{"compound": "diamond cubic Si", "space_group": "Fd-3m", "system": "Au on Si's site next to C on Si's site, charge -1, spin 1, about C3v symmetry, nucleus: Si with 4 Si at 2.36 to 2.37 Å, 5.97 Å from the atom with the most spin, mean of 6 alike", "method": "HSE06", "remark": "the isotropic part lacks core polarization", "eigenvalue of A(²⁹Si) closest to zero [MHz]": -12.1, "intermediate-magnitude principal value of the ²⁹Si hyperfine tensor [MHz]": -12.4, "largest-magnitude principal component of A(²⁹Si) [MHz]": -18.8}